| Compound | Space group | Functional | Volume [Å³ per atom] |
|---|---|---|---|
| Sr3C6Se2Cl2 | P-3m1 | r2SCAN+rVV10 | 20.7 |